DFT results

crystal & symmetry & system & functional & remark & result \\
\hline
hexagonal lanthanum oxide & P-3m1 & C_O, N↑ − N↓ equivalent to 0 μB at q = +4 and 1 μB at q = +3, higher-lying local minimum at q = +4 & HISS & one charge is never the lowest (negative U) & configuration coordinate displacement ΔQ for the +4/+3 transition 3.31 amu^½ Å; largest shift in atomic position between the relaxed +4 and +3 charge states 0.16 Å \\
cleavage of the Si–N bond by aqueous H2PO4⁻ in the Si(CH3)(OH)2-NHSiH3 cluster model of SiCN & - & with 3 extra explicit water molecules and 1 M etchant, via an associative route & ωB97M-V/C-PCM//B3LYP-D4 & this method missed its lab check; ωB97M-V's Si-N barriers are far below those from measured etch rates & overall free-energy barrier ΔG‡ (25 °C, largest climb from the reactants or any earlier minimum) 70.8 kJ mol⁻¹; lg(k/s⁻¹) per bond from Eyring theory at 25 °C and c(etchant) = 1 mol/L 0.4 \\
anatase titanium dioxide & I4_1/amd & Bi_Ti, charge 0, spin 1/2, about D2d symmetry, nucleus: O with 2 Ti at 1.97 to 1.99 Å and 1 Bi at 2.18 Å, 2.18 Å from the atom with the most spin, mean of 2 alike & PBEsol on HSE06 geometries & this charge is never the stable one & isotropic hyperfine parameter a for ¹⁷O -13.4 MHz; A_dip(¹⁷O) (A∥ = A_iso + 2A_dip) -15.6 MHz; ¹⁷O nuclear quadrupole coupling e²Qq/h 3.16 MHz; spin density integrated over the atom's Voronoi cell 0.102 electrons \\
amorphous In-Ga-Zn oxide (In:Ga:Zn = 3:1:1) & - & In atom (neighbours O at 2.07, 2.09, 2.10, 2.18, 2.20 and 2.55 Å; nearest metal In at 3.01 Å; 2.95 Å from the defect) at interstitial H (charge +1; as a hydroxyl; nearest metals In at 2.4 Å, Zn at 2.6 Å, In at 2.6 Å, In at 2.9 Å and Ga at 3.0 Å) & HSE06 ΔSCF on r2SCAN geometries & not checked against measurements; a learned potential made the glass; without the cell's charged background, about 0.2 eV higher per unit of positive charge & EB(In 3d) − ⟨EB(In 3d, defect-free film)⟩ -0.13 eV \\
α-cristobalite SiO2(101) at a hydroxyl coverage of 4.9 nm⁻² (one OH per silanol Si) & - & reaction O-H* + SiMe(OMe)3 + MeNH2 → O-SiMe(OMe)2* + MeOH + MeNH2 (first ligand exchange), simulation cell of area 1.63 nm² & RPBE//r2SCAN+rVV10 & not checked against measurements & pre-reaction co-adsorption energy of both molecules, negative if bound -0.49 eV; ΔE from infinitely separated reactants to infinitely separated products -0.12 eV; reaction energy ΔE at the best site sampled, with reactants and products at infinite separation -0.22 eV; ΔE_rxn from separated reactants to products still adsorbed on the surface 0.07 eV; E_des, both gas-phase products -0.19 eV \\
GaInS3 quintuple layer of α-In2Se3 type (S-In-S-Ga-S from the top) & - & initialized polar with the tetrahedrally coordinated metal underneath the octahedrally coordinated one, then relaxed & r2SCAN+rVV10 & not checked against measurements & zone-center VBM energy with the top-side vacuum level set to zero -7.210 eV; CBM at Γ vs. vacuum (top surface) -5.860 eV \\
wurtzite gallium nitride & - & Be_Ga-Be_Ga, defect charge -1, Cs point symmetry & HSE06 at r2SCAN's lattice & - & mean Be–N distance over 3 neighbors of the defect Be with the shorter nearest-N distance 1.713 Å; average Be–N bond length (4 bonds) for the defect Be atom farther from its nearest N 1.806 Å \\
molybdenum phosphide & P-6m2 & Ta_i & PBEsol on r2SCAN geometries & not checked against measurements; it pushes an atom of Mo off its site & heat of solution of Ta from bulk tantalum 7.07 eV \\
non-crystalline In-Zn oxide of metal composition In:Zn = 1:2 & - & O atom (bonded to 4 Zn; 3.46 Å from the defect) at an O vacancy (charge 0; the missing O was bonded to 2 In and 2 Zn; nearest metals In at 1.7 Å, Zn at 2.1 Å, Zn at 2.4 Å, In at 2.6 Å and Zn at 3.2 Å) & DFT-r2SCAN & such values missed their lab check; a learned potential made the glass; it may ionize in a larger cell & ¹⁷O quadrupolar coupling constant C_Q -3.28 MHz; ηQ 0.80 \\
amorphous In-Ga-Zn oxide (In:Ga:Zn = 2:1:3) & - & O atom (bonded to 1 In and 3 Zn; to 2 In and 2 Zn without the defect; 3.02 Å from the defect) at an O vacancy (charge +2; the missing O was bonded to 1 Ga and 3 Zn; nearest metals Zn at 2.3 Å, Zn at 2.4 Å, Zn at 2.6 Å, Ga at 3.0 Å and Zn at 3.4 Å) & LAK on r2SCAN geometries & such values missed their lab check; a learned potential made the glass & ¹⁷O quadrupolar coupling constant C_Q 2.11 MHz \\
Si–N bond scission by aqueous HF/HCl in the SiN_x model cluster Si(NH2)F2-NHSiH3 & - & explicit solvation by 3 extra waters, 1 molar etchant in preassociated form, associative channel & LC-ωPBE-D3(BJ)/SMD//B3LYP-D4 & this method missed its lab check; the change with temperature is unreliable; probably overstates the barrier, as another protonated group would leave first; ωB97M-V's Si-N barriers are far below those from measured etch rates & common logarithm of the transition-state theory (TST) rate per bond per second with 1 molar pre-associated etchant at 80 °C 3.5 \\
single interstitial Mo atom in a-CaMgSi2O6 & - & averaged over cells with only the lowest-energy site of each counted & r2SCAN+rVV10 on r2SCAN geometries & not checked against measurements; a learned potential made the glass & (4+/3+) transition level above the valence band 0.93 eV; (3+/1+) transition level above the valence band 2.93 eV; (1+/0) donor level above the valence band 3.60 eV \\
hafnon (hafnium silicate) & - & Pt_i & DFT-r2SCAN & - & nearest-neighbor Pt-O distance (charge state +4) 1.99 Å; nearest-neighbor Pt-O distance (charge state +3) 1.99 Å; nearest-neighbor Pt-O distance (charge state +2) 1.97 Å; nearest-neighbor Pt-O distance (charge state +1) 2.00 Å; nearest-neighbor Pt-O distance (charge state 0) 2.01 Å; nearest-neighbor Pt-Si distance (charge state -2) 2.20 Å \\
the reaction Ru(cymene)(chd)* → Ru(chd)* + cymene* on Ru(10-15) precovered with 5.9 CO per nm² & - & 1.69 nm² cell, chd: 1,3-cyclohexadiene, cymene: p-cymene & optB88-vdW//rev-vdW-DF2 & the same calculation in rev-vdW-DF2 missed its lab check on clean surfaces' barriers; the barrier may be too high, as the path starts above the reactants' lowest state; any barrier to entering the layer is left out; only an estimate, as no saddle converged & ETS − E(gas-phase reactant) -2.74 eV \\
bare Ag(111) & - & ordered monolayer of the sulfonic acid C10H5F17O3S (R-SO3H → RSO3* + ½ H2, R = 1H,1H,2H,2H-perfluorodecyl) & optB88-vdW on rev-vdW-DF2 geometries & this kind of calculation missed its lab check & molecular areal density of lowest energy per molecule (candidates 2.32, 2.78 and 3.47) 3.47 molecules/nm² \\
(2×1) Si(100) with F on every dimer atom, one each & - & etch step (*Si)2(*SiF)GeF + F(g) → (*Si)(*SiF)GeF2 + *Si• (F• breaking the Ge-Si back bond, from the Ge side; Ge in place of the reacting Si atom), cell area 1.18 nm² & HSE06-D3(BJ)//r2SCAN+rVV10 with a ωB97M-V cluster correction & not checked against measurements; its electronic state is in doubt & reaction energy with the separated reactants as the zero of energy -2.70 eV \\
amorphous 1:3:2 indium-gallium-zinc oxide & - & Ga atom (neighbours O at 1.86, 1.88 and 2.01 Å; nearest metal Zn at 2.61 Å; 2.84 Å from the defect) with the most spin in its sphere at an O vacancy holding one H (charge 0; as H on metal; the missing O was bonded to 1 In and 2 Ga; nearest metals Ga at 1.7 Å, In at 2.2 Å, Ga at 2.8 Å, Ga at 2.8 Å and Ga at 3.3 Å) & DFT-r2SCAN & not checked against measurements; a learned potential made the glass; this method's Ga and In couplings were 30 to 70% too small in two measured radicals; the isotropic part lacks core polarization; this form is never the stable one in HSE06 & ⁶⁹Ga Fermi-contact hyperfine constant 3483 MHz; principal ⁶⁹Ga hyperfine coupling constant of smallest magnitude 3408 MHz; intermediate-magnitude principal value of the ⁶⁹Ga hyperfine tensor 3408 MHz; largest-magnitude principal value of the ⁶⁹Ga hyperfine tensor 3632 MHz \\
non-crystalline In-Ga oxide of metal composition In:Ga = 2:1 & - & O atom (bonded to 3 In and 1 Ga; 2.75 Å from the defect) at an O vacancy holding one H (charge -1; as H on metal; the missing O was bonded to 1 In and 2 Ga; nearest metals In at 1.5 Å, Ga at 2.1 Å, Ga at 2.1 Å, In at 3.2 Å and Ga at 3.4 Å) & DFT-r2SCAN & such values missed their lab check; a learned potential made the glass; the structure isn't a minimum in HSE06; it may ionize in a larger cell; metals trap two of the electrons, and in HSE06 such forms are almost never as stable as charge +1 & ¹⁷O quadrupolar coupling constant C_Q 5.01 MHz; ηQ 0.31 \\
H3PO4-assisted Si-Ge hydrolysis step in aqueous etching of SiGe (modeled by the SiH2(OH)-GeH3 cluster) & - & direct reaction in 1 M etchant without forming an adduct, 3 extra explicit solvent waters & ωB97M-V/C-PCM//B3LYP-D4 & this method missed its lab check; in ωB97M-V/SMD it lies below a neighboring minimum, so is no barrier from that side & Gibbs free energy of the second transition state (H transfer) relative to the separated reactants at 25 °C 65.1 kJ mol⁻¹ \\
Ti2CN & I4_1/amd & Fe diffusion via vacancies, ordered-alloy cell, substitutional defect at Ti as a complex with a Ti monovacancy & DFT-r2SCAN & - & QTAIM charge of Fe in the ground-state configuration 1.21 e; Fe magnetic moment in the lowest-energy configuration 2.91 μ_B; defect-induced volume change upon relaxation, lowest-energy state -2.7 Å^3; shortest Fe–C interatomic distance in the most stable configuration 1.96 Å; shortest Fe–N interatomic distance in the most stable configuration 2.20 Å \\
3C-SiC(001)-2×1 with H on all other surface sites & - & reaction CH3* → CH2* + H* (decomposition of an adsorbed fragment; the group's H moves to a surface Si atom that is bonded to its site) at the two atoms of one dimer (Si-CH3 and bare Si), surface supercell of 1.52 nm² & HSE06-D3(BJ)//r2SCAN+rVV10 & not checked against measurements & energy of reaction 0.58 eV \\
amorphous 1:2:1 indium-gallium-zinc oxide & - & O atom (bonded to 2 In, 1 Ga and 1 Zn at 1.89 to 2.27 Å), quenched sample no. 6, free of defects & r2SCAN with semicore states & such values missed their lab check; a learned potential made the glass & ¹⁷O quadrupolar coupling constant C_Q 1.50 MHz \\
HfO2 & Pca21 & C on O's site, on the O site with 4 Hf neighbours at a mean 2.18 Å, net spin 0 μB at charge +4 and 1 μB at charge +3, in a metastable form at charge +3 & HISS & it has rearranged away from the named sites; such values missed their lab check & luminescence band width at 0 K for capture of a hole by the defect with charge +3 0.49 eV \\
gas-phase protolysis Ti(CH3)2Cp2 + N2H4 → Ti(NH2NH)(CH3)2Cp + CpH & - & - & transition-state theory with Eckart tunneling on ωB97M-V//ωB97X-D3(BJ) & this method missed its lab check on rates & log10 of the reaction efficiency k/k_coll at 100 °C in the high-pressure limit -17.7; log10 of the reaction efficiency k/k_coll at 200 °C in the high-pressure limit -15.1; log10 of the reaction efficiency k/k_coll at 300 °C in the high-pressure limit -13.3; log10 of the reaction efficiency k/k_coll at 400 °C in the high-pressure limit -12.0 \\
non-crystalline Ga-Zn oxide of metal composition Ga:Zn = 5:1 & - & Ga atom (bonded to 4 O; 3.96 Å from the defect) at interstitial H (charge -1; as a hydroxyl; nearest metals Ga at 2.4 Å, Ga at 2.6 Å, Zn at 2.6 Å, Ga at 2.7 Å and Zn at 2.9 Å) & HSE06 on r2SCAN geometries & such values missed their lab check; a learned potential made the glass; metals trap two of the electrons; includes a lasting rearrangement of the glass & C_Q (e²qQ/h) of ⁷¹Ga 11.0 MHz \\
a Ge dangling bond (backed by two Si and one Ge) with added OH near the interface of SiO2 on relaxed Si0.25Ge0.75(001) & - & 0.9 Å into the Si0.25Ge0.75 from interface 1 & DFT-HSE06 & one site in one model & total spin magnetisation in charge state 0 0.00 μ_B \\
amorphous Ga-Zn oxide (Ga:Zn = 1:2) & - & Ga atom (neighbours O at 1.82, 1.86 and 1.90 Å; H at 1.58 Å; nearest metal Ga at 2.96 Å; 1.58 Å from the defect) at an O vacancy holding one H (charge +1; as H on metal; the missing O was bonded to 1 Ga and 2 Zn; nearest metals Ga at 1.7 Å, Zn at 2.0 Å, Zn at 2.1 Å, Ga at 3.0 Å and Zn at 3.4 Å) & DFT-r2SCAN & not checked against measurements; a learned potential made the glass; without the cell's charged background, about 0.2 eV higher per unit of positive charge; with the core hole its sign may differ & Ga 1s binding energy shift in the initial-state approximation, relative to the Ga mean in the pristine film 0.62 eV; initial-state Ga 1s core-level shift (CLS) from the same atom's binding energy in the pristine structure 0.71 eV \\
amorphous 2:3:1 indium-gallium-zinc oxide & - & random atom, no defects introduced & r2SCAN ΔSCF & not checked against measurements; a learned potential made the glass & average In 3d chemical shift from the mean indium binding energy in the defect-free film (16 sites) -0.09 eV; lowest In 3d core-level shift among 16 sites, relative to the mean In 3d binding energy of the defect-free film -0.64 eV; Eb(In 3d, highest of 16 sites) − Eb(In 3d, defect-free film mean) 0.30 eV; 1-standard-deviation spread of the In 3d XPS chemical shift over 16 sites 0.24 eV; average In 3d binding energy shift of the 4 In atoms coordinated by 5 O, with respect to the In average in the defect-free film -0.16 eV; average In 3d binding energy shift of the 12 In atoms coordinated by 6 O, with respect to the In average in the defect-free film -0.07 eV \\
polar orthorhombic (Pca21) Hf0.5Zr0.5O2 with Ca on 6.25% of the cation sites and compensating vacancies on 3.12% of the O sites & - & (111) film at 0% biaxial strain, one quasi-random Hf15Zr15Ca2O62 cell, uniform polarization reversal through the tetragonal structure & DFT (LDA) & not checked against measurements; the tetragonal structure is distorted & activation barrier for ferroelectric switching 40.9 meV per formula unit; E_reversed − E_initial (dopants fixed in place) 37.2 meV per formula unit; Ps along c (ΔP/2) 45.6 μC/cm² \\
an antiparallel bilayer of GaSe-type AlS on HfS2 in AbC BaaB stacking & - & sites lettered from the bottom, anions in capitals, strained to a common lattice & HSE06 on r2SCAN+rVV10 geometries & not checked against measurements & valence band edge vs. the vacuum level above the top surface (at 0.33 of the way along Γ→K) -6.644 eV; share of the VBM partial charge density in layer 1 from the bottom 8 %; share of the VBM partial charge density in layer 2 from the bottom 92 %; CBM energy at the M point referenced to the top-surface vacuum level -4.995 eV; layer 1 contribution to the CBM (layers counted from the bottom) 100 %; layer 2 contribution to the CBM (layers counted from the bottom) 0.00 % \\
surface reaction MoF6* + SiCl3* → MoF5* + SiCl3F* on an Si-terminated (10-11) slab of hexagonal MoSi2 & - & - & optB88-vdW//rev-vdW-DF2 & this method puts whole depositions too far uphill; the surface itself rearranges & ΔE_rxn (species adsorbed separately) -0.56 eV \\
1H-MoS2 monolayer (free-standing) with one upper-face S replaced by O, plus one N atom & - & from-above landing site & rev-vdW-DF2 on r2SCAN+rVV10 geometries & - & net spin magnetisation 1 μ_B \\